When Bi3 Fe3 O12 Pb1 Ti1 (R3) is calculated with HSE, the net magnetic moment μ is 0.75 Bohr magnetons per atom.
We ran HISS on Zr2FeGaC (P4/mmm) (remark: not the ground state) and found that its net magnetic moment μ is 0.56 Bohr magnetons per atom.
When Co3 Mn2 Ni2 Pt1 (Pmm2) is calculated with r²SCAN+rVV10, the net magnetic moment μ is 1.82 Bohr magnetons per atom.
We ran TM on Cr1 F6 Hf1 (R-3) and found that its net magnetic moment μ is 0.50 Bohr magnetons per atom.